Calculated properties

## 4H-silicon carbide, complex formed by an As-for-Si substitution and an Al-for-Si substitution, 4H polytype, charge 0, on the Si site with 4 C at 1.89 to 1.90 Å and the Si site with 4 C at 1.88 to 1.89 Å
r2SCAN results
remark: such values missed their lab check
defect-induced change in the 2p binding energy of one silicon atom 3.9 Å from the center of the defect (initial-state model, relative to the perfect crystal): -0.17 eV
Si 2p binding-energy shift from the defect-free crystal in the initial-state approximation (average of 2 atoms 4.1 Å from the defect center): -0.19 eV
Si 2p binding-energy shift from the defect-free crystal in the initial-state approximation (average of 2 atoms 4.4 Å from the defect center): -0.21 eV
defect-induced change in the 1s binding energy of one carbon atom 4.5 Å from the center of the defect (initial-state model, relative to the perfect crystal): 0.20 eV

## Si (silicon), complex formed by a substitutional Te dopant and a substitutional Au dopant, charge -1
r2SCAN results
remark: such values missed their lab check; one k-point can split like atoms by about 0.3 eV; the frozen core may make Si's shifts 10 to 20% too large
Si 2p BE(defective) − BE(pristine), initial state only, 2-atom mean for the lower-valued of 2 kinds of site at 2.9 Å from the defect centre: -1.00 eV
initial-state Si 2p core-level shift (CLS, binding-energy scale) from pristine bulk for one atom in the shell 2.9 Å from the defect center, higher in value of the shell's 2 site classes: -0.95 eV
Si 2p binding-energy shift from the defect-free crystal in the initial-state approximation (average of 3 atoms 3.3 Å from the defect center): 0.39 eV
Si 2p binding-energy shift from the defect-free crystal in the initial-state approximation (average of 2 atoms 4.0 Å from the defect center): -0.44 eV
Si 2p binding-energy shift from the defect-free crystal in the initial-state approximation (average of 3 atoms 4.1 Å from the defect center): -0.10 eV
Si 2p binding-energy shift from the defect-free crystal in the initial-state approximation (average of 3 atoms 4.7 Å from the defect center): -0.50 eV